Q: What does RPA@r2SCAN give for WTi2SiC4 (P3m1)?
A: The formation energy is 0.07 eV per atom.

Task: estimate the r2SCAN result for cubic perovskite PbZrO₃.
Answer: calculated smallest direct gap 2.882 eV